| Crystal | Space group | Case | Method | Remark | Result |
|---|---|---|---|---|---|
| LaPdSi | P6$_3$/mmc, #194 | - | PET-OMat-S (machine-learned potential) | - | softest optical mode frequency at q = 0 (negative if unstable) 62.70 cm⁻¹ |
| (010) ordered Tl$_2$S$_{0.5}$Se$_{0.5}$ surface | C2/m, #12 | 8.7 Å thick film | HSE06 | doubtful: it includes the strain energy of another functional's geometry | surface energy γ 0.19 J/m^2 |
| TiCo$_3$ | - | (0001)-oriented slab, ~8 Å thick, outermost Ti replaced by Ta | PBEsol | - | net magnetization 0.66 Bohr magnetons per atom |
| Ni3Ti-type TiPd$_3$ | - | Hf at the Ti position (Hf$_{\mathrm{Ti}}$) (site 1 of 2), 1 in every 12 substituted | PBEsol | - | substitution energy E$_{sub}$ -0.73 eV |
| Sc2GeTe | R3m | (11-20) surface, 4.0 Å film | HSE06 | - | calculated band gap 0.51 eV |
| Sc$_4$GaTe$_2$Se | P2/m, #10 | - | r2SCAN | - | unit-cell parameter a 6.970 Å; b 3.998 Å; lattice constant c 7.052 Å |
| ScVAu$_4$ | P4/mmm, #123 | Zn at the Au position (Zn$_{\mathrm{Au}}$) (next to 5 Au, 4 Sc and 1 V), 1 in every 16 substituted | PBEsol+DMFT | - | largest long-lived d-shell local moment in the paramagnetic state 2.563 μB; maximum short-time (τ = 0) d-shell moment 2.967 μB |
| (010) Nb$_5$TiC$_6$ surface | C2/m, #12 | 14.1 Å thick film | BEEF-vdW | doubtful: it includes the strain energy of another functional's geometry | surface energy γ 3.20 J/m^2 |
| Al$_2$Ga$_3$Sb$_3$Se$_3$ | Pmm2, #25 | - | HSE06 | - | calculated band gap 0.89 eV |
| thortveitite (Sc$_2$Si$_2$O$_7$) | C2/m, #12 | - | HSE06 | - | calculated largest energy gap near the Fermi level 6.368 eV; calculated electronic gap between occupied and empty levels 6.368 eV |
| (110) Ti$_5$MnRh$_4$ surface | P4/mmm, #123 | 6.3 Å thick film | PBEsol | - | surface energy γ 2.34 J/m^2 |
| (110) TaRhAl$_2$ surface | P4/mmm, #123 | 16.5 Å thick film | r²SCAN+SOC | - | N(E) within ~0.2 eV of E$_F$ 0.427 states/eV per atom |
| BaSi2 | P6/mmm | Au substituting for Si, 1 in 24 | r2SCAN | doubtful: the cells may differ in a second way, such as a distortion that only some of them made, so their differences needn't come from the stated change | N(E) within ~0.4 eV of E$_F$ 0.444 states/eV per atom |
| Nb$_{10}$PtAu | P-1, #2 | - | PBEsol | - | V/N 17.3 Å³ per atom |
| YCuP | - | (11-20)-oriented slab, slab thickness of about 8 Å, indexed in the ordered cell, Cu atoms nearest the surface replaced with Ag | PBEsol | - | N(E) within ~0.2 eV of E$_F$ 0.589 states/eV per atom |
| (11-20) In surface | P6$_3$/m, #176 | 8.8 Å thick film | r2SCAN | doubtful | N(E) within ~0.2 eV of E$_F$ 0.435 states/eV per atom |
| HfGe$_4$SiN$_8$ | R3m, #160 | C at the N position (C$_{\mathrm{N}}$) (next to 1 Si), 1 in every 32 substituted | HSE06 | - | calculated largest energy gap near the Fermi level 1.600 eV; calculated electronic gap between occupied and empty levels 1.600 eV; total spin magnetic moment of the cell 1 μB; largest single-site spin moment (m$_{max}$) 0.479 μB |
| InBi | P4/nmm | (101) surface, 6.9 Å film | HSE12+SOC | doubtful | N(E) within ~0.2 eV of E$_F$ 0.261 states/eV per atom |
| (001) FeAl$_3$ surface | P4$_2$/mnm, #136 | 15.7 Å thick film | r2SCAN | - | average distance from each atom to its closest neighbor 2.335 Å; extent of the slab's atomic coordinates along the surface normal 15.10 Å; shortest nearest-neighbor distance 2.298 Å |
| MgYRh | Pnma, #62 | Al at the Mg position (Al$_{\mathrm{Mg}}$), 1 in every 8 substituted | r2SCAN | - | N(E) within ~0.4 eV of E$_F$ 0.501 states/eV per atom |
| Ba$_4$LaRu$_3$O$_{12}$ | C2/m, #12 | Fe at the Ru position (Fe$_{\mathrm{Ru}}$) (site 1 of 2), 1 in every 6 substituted | HSE06 | doubtful: it includes the strain energy of another functional's geometry | substitution energy E$_{sub}$ -0.93 eV |
| NpFe$_4$Al$_8$ | I4/mmm, #139 | - | HISS | - | N(E) within ~0.4 eV of E$_F$ 0.327 states/eV per atom; spin polarisation of the electronic states near the Fermi level -22.91 %; largest single-site spin moment (m$_{max}$) 2.789 μB |
| ceria (CeO$_2$) | Fm-3m, #225 | C at the O position (C$_{\mathrm{O}}$), C doping level: 3.85% | r2SCAN | - | calculated electronic gap between occupied and empty levels 0.438 eV |
| CoTeBr | Cm, #8 | neutral Te vacancy (V$_{\mathrm{Te}}$), 36-atom cell, chemical potentials of the pure elements | rVV10 | doubtful: it relaxed to a cell whose proportions differ from the given one's by over 8% | E$_f$ 2.19 eV |
| ordered PbSn$_2$Se$_{2.5}$Te$_{0.5}$ | P3m1, #156 | Sb at the Sn position (Sb$_{\mathrm{Sn}}$) (site 2 of 4), 1 in every 12 substituted | r²SCAN+rVV10 | - | substitution energy E$_{sub}$ 1.21 eV |
| (100) In$_3$GaAl$_2$N$_6$ surface | C2, #5 | 14.9 Å thick film | PBEsol | - | EA 4.49 eV |
| PdAuBi$_4$ | P2$_1$/c, #14 | - | PBEsol | - | V/N 26.3 Å³ per atom |
| Y6Ir3Co2NiZn3 | Imm2 | - | PET-OMat-S (machine-learned potential) | - | G$_{VRH}$ 33.27 GPa; E$_{Hill}$ 89.89 GPa; maximum zone-centre vibrational frequency of the computational cell 199.1 cm⁻¹; formation energy referenced to the Imm2 phases of Y$_2$IrCoZn and Y$_2$IrNiZn -0.926 meV per atom; ν$_H$ 0.351; longitudinal wave velocity of the polycrystalline aggregate 4.140 km s⁻¹ |
| (010) NiAgIn$_2$ surface | Imm2, #44 | 10.8 Å thick film | r2SCAN | - | work function Φ 4.23 eV |
| Sr$_2$SbSnP | P2$_1$/m, #11 | - | r²SCAN+SOC | - | m$_e$* 0.20 m_e |
| Ta$_2$WTiC$_4$ | - | (100)-oriented slab, ~9 Å thick, outermost Ti replaced by Hf | PBEsol | - | calculated band gap 0.00 eV |
| PdNi$_2$B | Cmcm, #63 | - | PBEsol | - | N(E) within ~0.4 eV of E$_F$ 0.732 states/eV per atom |